DFT results

formula & space group & theory & remark & result \\
\hline
Cd$_{3}$BeTe$_{4}$ & I-42m, No. 121 & r2SCAN+rVV10 & - & electron DOS effective mass 0.13 m_0; effective conduction band density of states (300 K) 1.2e+18 cm^-3; energy of the next conduction band above the lowest one 0.89 eV; hole mass 0.55 m_0; density-of-states mass m$_{d}$* for holes 1.1 m_0; valence band effective density of states N$_{v}$ at 300 K 3e+19 cm^-3 \\
Sc$_{4}$TiAu$_{5}$ & P4/mmm, No. 123 & r²SCAN & - & DOS at the Fermi level (SOC included) 0.64 per eV per atom \\
Ti$_{2}$WGe$_{6}$ & C222, No. 21 & r²SCAN & - & worst-axis resistivity scaling figure of merit ρ$_{0}$ × λ 23.5 ×10⁻¹⁶ Ω m² \\
LaFeCo$_{2}$ & R-3m, No. 166 & r²SCAN & - & absorption cross section per particle volume (C$_{abs}$/V) for a small sphere immersed in water, 400 to 700 nm 14 μm²/μm³; absorption cross section per particle volume (C$_{abs}$/V) for a small sphere immersed in water, 700 to 1350 nm 4.6 μm²/μm³ \\
Ti$_{3}$AuC & P2$_{1}$/m, No. 11 & r²SCAN & - & absorption cross section per particle volume (C$_{abs}$/V) for a small sphere immersed in water, 400 to 700 nm 15 μm²/μm³; absorption cross section per particle volume (C$_{abs}$/V) for a small sphere immersed in water, 700 to 1350 nm 5.5 μm²/μm³ \\
Hf4Zr3N8 & C2/m & r²SCAN & - & N(E$_{F}$) 0.21 per eV per atom \\
Cd2RhNpO8 & Cmmm & r²SCAN & - & absolute value of the spin moment μ$_{S}$ at the Rh site (SOC included) 0.74 μ_B \\
BaSr$_{2}$Pt$_{7}$B$_{2}$ & R-3m, No. 166 & r²SCAN & - & mean atoms-in-molecules (AIM) charge on Ba 1.27 e; mean atoms-in-molecules (AIM) charge on Sr 1.38 e; mean atoms-in-molecules (AIM) charge on Pt -0.66 e; mean atoms-in-molecules (AIM) charge on B 0.29 e \\
Zr$_{5}$Zn$_{3}$ & Cmmm, No. 65 & r²SCAN & - & Zr 4d partial density of states at the Fermi level per eV per Zr atom 0.98; Zn 3d partial density of states at the Fermi level per eV per Zn atom 0.014 \\
NdIBr$_{2}$ & C2/m, No. 12 & HSE06 & 4f levels left out & theoretical lowest direct bandgap 4.21 eV; theoretical E$_{g}$^SOC 3.76 eV; theoretical direct gap E$_{g}$,dir with spin-orbit coupling included 4.08 eV \\
Ba2YSe3 & C2/m & r2SCAN+rVV10 & - & optical dielectric constant (real part, 633 nm) 2.5; ε$_{2}$ at 633 nm 0.42 \\
ordered Zr$_{0.5}$Ti$_{0.5}$Te$_{2}$ & P2/m, No. 10 & r2SCAN+rVV10 & - & L* 63; CIELAB a* 8; colour coordinate b* -3; CIE 1976 a,b chroma 8 \\
AgGa$_{6}$Al$_{3}$ & Cmc2$_{1}$, No. 36 & r²SCAN & - & N(E$_{F}$) 0.28 per eV per atom \\
LaRuPtGe$_{2}$ & P4/nmm, No. 129 & r²SCAN & - & elastic modulus c$_{11}$ 230 GPa; elastic modulus c$_{12}$ 98.2 GPa; elastic modulus c$_{13}$ 107 GPa; elastic modulus c$_{33}$ 188 GPa; elastic modulus c$_{44}$ 49.5 GPa; elastic modulus c$_{66}$ 55.4 GPa \\
Sr$_{2}$AlSn & P2$_{1}$/m, No. 11 & r²SCAN & - & plasma energy 2.12 eV; rms band velocity at the Fermi level 3.48 ×10⁵ m/s; ρ$_{0}$ × λ 40.9 ×10⁻¹⁶ Ω m²; smallest intraband plasma frequency 1.27 eV; largest intraband plasma frequency 2.70 eV; ρ$_{0λ}$ along the best axis 27.1 ×10⁻¹⁶ Ω m² \\
CuScS$_{2}$ & C2/m, No. 12 & r2SCAN shifted to the HSE06 gap & - & long-wavelength refractive index 2.79; electronic contribution to the dielectric constant 7.78; refractive index at 589 nm 3.25; long-wavelength refractive-index anisotropy 0.190; Δn at 589 nm 0.284; direct absorption onset at α = 1 μm⁻¹ 2.23 eV \\